Calculated properties

| Formula | Case | Theory | Remark | Result |
|---|---|---|---|---|
| amorphous InGaZnO4 | reaction Ga-O + H2O → Ga-OH + H-O of one molecule with one Ga-O bond, at one 1.84 Å bond picked as typical, with the attacked Ga bonded to 4 O, and the leaving O to 2 Ga and 1 Zn at angles of 115° and 122° to the bond, at the transition state | r²SCAN+rVV10 | a learned potential made the glass; other bonds change too; the attacked bond doesn't fully break; a higher saddle may lie on the way | imaginary normal-mode frequency with the remainder of the glass matrix immobilized 614 cm-1; interatomic distance from the attacked Ga center to the leaving-group O 1.98 Å; Ga(attacked)–O(molecule) distance 2.26 Å; distance d(O–H) between the molecule's O and the H being transferred 1.22 Å; r(leaving O···transferred H) 1.23 Å |
| hydrogenated amorphous silicon, with 10% H (modelled as H12Si108) | reaction Si-H + NH3 → Si-NH2 + H2 of one molecule with one Si-H bond, at one 1.51 Å bond picked for a low product, with the attacked Si bonded to 1 H and 3 Si, and the leaving H to 1 Si, at the transition state | r²SCAN+rVV10 | a learned potential made the glass; the highest of 2 saddles | imaginary normal-mode frequency with the remainder of the glass matrix immobilized 1244 cm-1; interatomic distance from the attacked Si center to the leaving-group H 2.98 Å; Si(attacked)–N(molecule) distance 1.82 Å; distance d(N–H) between the molecule's N and the H being transferred 1.27 Å; distance between the leaving H and the transferred H 1.10 Å |